First-principles data

At the HSE06 hybrid DFT level, La2TaSbO8 [P-1, triclinic] shows a formation energy of -2.79 eV/atom.
At the DFT (PBE) level, LiAl2B6 [P6/mmm] shows a formation energy of -0.14 eV/atom.